| Formula | Space group | Theory | Remark | Result |
|---|---|---|---|---|
| rhombohedral ZnBeS2 | R3m, rhombohedral | PBEsol | doubtful | κ_L (⊥ c, 300 K) 29.62 W/m-K |
| α-copper(I) gallium oxide | - | PBEsol | doubtful | κ_L (⊥ c, 300 K) 21.99 W/m-K; κ_L along the c axis at 300 K 41.44 W/m-K |
| calcite-type cadmium(II) carbonate | - | PBEsol | doubtful | κ_L (⊥ c, 300 K) 4.065 W/m-K |